Computed values

Compound  Symmetry  Case  Method  Remark  Result
tetragonal Cr3Rh4  I4/mmm, no. 139  -  DFT-r2SCAN  -  lattice constant a 2.638 Å; c 25.78 Å; volumetric mass density 10.51 g/cm3; mean nearest-neighbour (NN) spacing 2.540 Å; minimum atomic pair distance r_min 2.537 Å
cubic AlCo2Mn  Fm-3m, no. 225  -  DFT (LDA)  -  electronic DOS in a window of about ±0.4 eV centered on the Fermi energy 0.768 states/eV per atom; DOS spin polarization near E_F 71.36 %; max. atomic spin moment m_s 2.516 μ_B
trigonal Al2CaMgPt2  P-3m1, no. 164  (10-10) facet, film 3.8 angstroms in thickness  DFT (LDA)  -  work function Φ 4.51 eV
monoclinic Ge5Se3SnTe3  Cm, no. 8  neutral tin self-interstitial, vs. pure elements, 36 atoms/cell  DFT (LDA)  doubtful: it includes the strain energy of another functional's geometry  ΔE_f 1.03 eV